At the r²SCAN level, Y6Pd2Si in P-62m shows a principal component of the electric field gradient at the palladium site of -4.24 ×10²¹ V/m², a Pd NQCC (absolute value) of 67.7 MHz, a highest zero-field quadrupole resonance frequency of the Pd nuclei of 20.3 MHz and a principal component of the electric field gradient at the silicon site of -1.34 ×10²¹ V/m².